{"compound": "orthorhombic HfO2", "space_group": "Pca2_1", "system": "Sc(Hf) defect, charge +1, spin 1, about C1 symmetry, nucleus: O with 3 Hf at 2.03 to 2.23 Å, 2.57 Å from the atom with the most spin", "method": "DD-PBE0 on HSE06 geometries", "remark": "a lower, rearranged state exists; the electron may be partly the host's own", "¹⁷O isotropic hyperfine coupling constant [MHz]": -6.93, "A_dip(¹⁷O) (A∥ = A_iso + 2A_dip) [MHz]": -8.55, "CQ(¹⁷O) [MHz]": 2.15, "Voronoi atomic spin population ρ [electrons]": 0.099}
{"compound": "zircon (O4SiZr)", "system": "Y(Zr) defect, charge +1, spin 1, about C1 symmetry, nucleus: O with 1 Si at 1.66 Å and 2 Zr at 2.13 to 2.81 Å, 5.08 Å from the atom with the most spin", "method": "PBEsol on HSE06 geometries", "¹⁷O isotropic hyperfine coupling constant [MHz]": -14.4, "A_dip(¹⁷O) (A∥ = A_iso + 2A_dip) [MHz]": -30.7, "CQ(¹⁷O) [MHz]": -5.78, "Voronoi atomic spin population ρ [electrons]": 0.399}
{"compound": "theta-Al2O3", "space_group": "C2/m", "system": "N on O's site next to a vacancy of Al, charge -3, spin 1/2, on the Al site with 4 O at a mean 1.77 Å and the O site with 3 Al at a mean 1.83 Å, about Cs symmetry, nucleus: O with 4 Al at 1.80 to 2.03 Å, 2.46 Å from the atom with the most spin, mean of 2 alike", "method": "DD-PBE0 on HSE06 geometries", "¹⁷O isotropic hyperfine coupling constant [MHz]": -17.5, "A_dip(¹⁷O) (A∥ = A_iso + 2A_dip) [MHz]": -5.00, "CQ(¹⁷O) [MHz]": 1.17, "Voronoi atomic spin population ρ [electrons]": 0.027}
{"compound": "ordered Hf0.5Zr0.5O2", "space_group": "Pc", "system": "Ta(Hf) defect, polar orthorhombic phase, Hf and Zr in alternate (001) planes, charge -2, spin 1/2, about C1 symmetry, nucleus: O with 2 Zr at 2.03 to 2.12 Å and 1 Ta at 2.06 Å, 2.06 Å from the atom with the most spin", "method": "r2SCAN on HSE06 geometries", "remark": "this charge is never the stable one; in a test radical the isotropic part was over 25% off the all-electron value", "¹⁷O isotropic hyperfine coupling constant [MHz]": -5.52, "A_dip(¹⁷O) (A∥ = A_iso + 2A_dip) [MHz]": -5.23}
{"compound": "quartz (O2Si)", "space_group": "P3_221", "system": "Hf(Si)-B(Si) pair, charge 0, spin 1/2, about C1 symmetry, nucleus: O with 1 B at 1.49 Å and 1 Si at 1.65 Å, 2.09 Å from the atom with the most spin", "method": "DD-PBE0 on HSE06 geometries", "¹⁷O isotropic hyperfine coupling constant [MHz]": -47.1, "A_dip(¹⁷O) (A∥ = A_iso + 2A_dip) [MHz]": -66.9, "CQ(¹⁷O) [MHz]": 8.03, "Voronoi atomic spin population ρ [electrons]": 0.389}
{"compound": "beta-Ga2O3", "space_group": "C2/m", "system": "Mg(Ga)-Al(Ga) pair, charge +1, spin 1, on the Ga site with 6 O at a mean 2.00 Å and the Ga site with 6 O at a mean 2.00 Å, about C1 symmetry, nucleus: O with 1 Ga at 1.93 Å, 1 Al at 2.00 Å and 1 Mg at 2.16 Å, 3.23 Å from the atom with the most spin", "method": "r2SCAN on HSE06 geometries", "remark": "in a test radical the isotropic part was over 25% off the all-electron value", "¹⁷O isotropic hyperfine coupling constant [MHz]": -45.3, "A_dip(¹⁷O) (A∥ = A_iso + 2A_dip) [MHz]": -54.7}
{"compound": "quartz-type GeO2", "system": "N(O)-N(O) pair, charge +1, spin 1/2, about C1 symmetry, nucleus: O with 2 Ge at 1.73 to 1.75 Å, 2.72 Å from the atom with the most spin", "method": "DD-PBE0 on HSE06 geometries", "¹⁷O isotropic hyperfine coupling constant [MHz]": -18.9, "A_dip(¹⁷O) (A∥ = A_iso + 2A_dip) [MHz]": -1.93, "CQ(¹⁷O) [MHz]": -7.65, "Voronoi atomic spin population ρ [electrons]": 0.012}
{"compound": "bixbyite O3Y2", "system": "O(i)-Zr(Y) pair, charge 0, spin 1/2, on the Y site with 6 O at a mean 2.28 Å, about C1 symmetry, nucleus: O with 1 Zr at 2.12 Å, 1 O at 2.17 Å and 3 Y at 2.30 to 2.52 Å, part of the defect and with the most spin", "method": "r2SCAN on HSE06 geometries", "remark": "this charge is never the stable one; in a test radical the isotropic part was over 25% off the all-electron value", "¹⁷O isotropic hyperfine coupling constant [MHz]": -84.6, "A_dip(¹⁷O) (A∥ = A_iso + 2A_dip) [MHz]": -89.9}
{"compound": "monoclinic O2Zr", "space_group": "P2_1/c", "system": "Y(Zr)-Al(Zr) pair, charge -1, spin 1/2, about C1 symmetry, nucleus: O with 1 Al at 1.89 Å, 1 Zr at 2.17 Å and 1 Y at 2.57 Å, with the most spin", "method": "r2SCAN on HSE06 geometries", "remark": "this charge is never the stable one; in a test radical the isotropic part was over 25% off the all-electron value", "¹⁷O isotropic hyperfine coupling constant [MHz]": -84.4, "A_dip(¹⁷O) (A∥ = A_iso + 2A_dip) [MHz]": -83.9}
{"compound": "rutile TiO2", "space_group": "P42/mnm", "system": "Tc on Ti's site, charge 0, spin 3/2, about D2h symmetry, nucleus: O with 2 Ti at 1.94 to 1.96 Å and 1 Tc at 1.99 Å, 1.99 Å from the atom with the most spin, mean of 4 alike", "method": "HSE", "¹⁷O isotropic hyperfine coupling constant [MHz]": -0.13, "A_dip(¹⁷O) (A∥ = A_iso + 2A_dip) [MHz]": 2.53, "Voronoi atomic spin population ρ [electrons]": 0.086, "PAW-sphere p spin population of the atom [electrons]": 0.043}
{"compound": "B1 MgO", "system": "V(Mg)-Li(Mg) pair, charge -1, spin 1, about C2v symmetry, nucleus: O with 6 Mg at 2.08 to 2.14 Å, 2.93 Å from the atom with the most spin, mean of 4 alike", "method": "HSE", "¹⁷O isotropic hyperfine coupling constant [MHz]": -0.95, "A_dip(¹⁷O) (A∥ = A_iso + 2A_dip) [MHz]": -2.07, "CQ(¹⁷O) [MHz]": -0.57, "η": 0.68, "Voronoi atomic spin population ρ [electrons]": 0.021, "PAW-sphere p spin population of the atom [electrons]": 0.020}
{"compound": "B4 OZn", "system": "Re(Zn) defect, charge +2, spin 3/2, about Cs symmetry, nucleus: O with 1 Re at 1.98 Å and 3 Zn at 1.99 to 2.09 Å, 1.98 Å from the atom with the most spin, mean of 2 alike", "method": "r2SCAN on HSE06 geometries", "remark": "in a test radical the isotropic part was over 25% off the all-electron value", "¹⁷O isotropic hyperfine coupling constant [MHz]": -21.5, "A_dip(¹⁷O) (A∥ = A_iso + 2A_dip) [MHz]": 4.39}
{"compound": "antiferrodistortive O3SrTi", "system": "vanadium substitutional on Ti, charge 0, spin 1/2, about C1 symmetry, nucleus: O with 1 V at 1.93 Å, 1 Ti at 1.96 Å and 2 Sr at 2.67 to 2.73 Å, 1.93 Å from the atom with the most spin", "method": "r2SCAN on HSE06 geometries", "remark": "some of the distortion may be the host's own; in a test radical the isotropic part was over 25% off the all-electron value", "¹⁷O isotropic hyperfine coupling constant [MHz]": -0.51, "A_dip(¹⁷O) (A∥ = A_iso + 2A_dip) [MHz]": -4.47}